Computed values

When Ca2ZnH3O3F3 (Cm) is calculated with PBEsol (remark: doubtful: the cell and its end members may not have kept one structure), the energy of mixing from CaHOF and ZnHOF in the R3m structure is 4.489 meV/atom.